Simulation summary

At the DFT (PBEsol) level, the band of the antisymmetric C-H stretch of CH3 bonded to N (the lower in wavenumber of 2 such; 7 modes per cell) at the reacting site after the step O-H* + Mo(NMe2)4 → O-Mo(NMe2)3* + HNMe2 on (101)-oriented alpha-cristobalite SiO2 with 4.9 Q3 Si-OH surface sites per nm² (cell area 1.6 nm²) (remark: not checked against measurements; the product may have lower forms; rough, from few k-points) shows an integrated IR absorption intensity per cell, summed over both in-plane polarisations of 120 km/mol.

At the DFT (PBEsol) level, the band of the rock of GeH2 bonded to two Ge (mixed with the rock of GeH2 bonded to Ge; one mode per cell) at the reacting site after the step Ge2H6(g) → Ge2H5* + H* (at neighbouring atoms of two dimers in one row (bare Si and bare Ge)) on clean Si(001)-2×1 (2.4 nm² cell) (remark: not checked against measurements; the product may have lower forms; less sure, as it couples to atoms that were held) shows an infrared band strength per cell for out-of-plane polarisation of 0.0 km/mol.